HfMn3Fe3SiGe5 (space group P2) was studied in DFT-PBEsol, where its total magnetic moment per atom equals 0.72 Bohr magnetons per atom.